RPBE gives a (101̄0) slab of trigonal Zr₃CN₂ in #164 (film 11.3 angstroms in thickness) (remark: doubtful: it includes the strain energy of another functional's geometry) a surface energy σ of 2.4 J/m^2.
LDA+U predicts that the point defect F_O (site 3 of 3) in orthorhombic CrO₃ in #40 (substituted fraction x = 1/24) has a net spin magnetic moment per cell of 1 Bohr magnetons and a largest atomic spin magnetic moment of 0.628 Bohr magnetons.
PBE predicts that a slab model of the (101̄0) surface of AuCuSb₂ (approx. thickness 11 Å, Pb instead of the outermost Sb) has a work function of 3.8 eV.
r2SCAN+rVV10 predicts that a sheet of NbWS4 in Cm (2 layers) has a density of states within about 0.2 eV of the Fermi energy of 0.437 states/eV per atom.
SevenNet-0 (machine-learned potential) gives rhombohedral ScIn₂GaO₆ in #146 a compression modulus of 164 GPa.
r2SCAN+rVV10 predicts that a neutral S-on-W antisite (next to 6 Se) in W2SSe3 in Pmn21 (24-atom cell, from the pure elements) (remark: doubtful: it includes the strain energy of another functional's geometry) has a formation enthalpy of 5.0 eV.
MACE-MPA-0 (machine-learned potential) predicts that a neutral Hf vacancy (15-fold site) in Hf5Ga3 in P63/mcm (32-atom cell, Ga-rich) has a formation enthalpy of 2.4 eV.
PBEsol predicts that orthorhombic SnGeO₄ in #30 has a volume of 11 Å³ per atom.
r2SCAN gives Cl substituting for O (site 4 of 4) in MgZn5O6 in R3 (8.33% Cl) a cell length a of 5.719 Å, a c-axis lattice parameter of 16.00 Å, a mean dopant-site bond length (CN = 4) of 2.457 Å and a volumetric strain based on volume per atom of 6.118 %.
vdW-DF-cx gives the point defect Hg_Ga (site 1 of 4) in trigonal Ga₄Se₃S in #156 (substituted fraction x = 1/16) (remark: doubtful: it includes the strain energy of another functional's geometry) a substitution energy E_sub of 1.4 eV.
r2SCAN gives a (110) slab of cubic CaHF in #216 (film 11.6 angstroms in thickness) a calculated band gap of 4.6 eV.
PBEsol predicts that the point defect Te_Cl in tetragonal Li₂ZnCl₄ in #141 (substituted fraction x = 1/16) (remark: doubtful) has a net spin magnetic moment per cell of 0.333 Bohr magnetons and a largest atomic spin magnetic moment of 0.119 Bohr magnetons.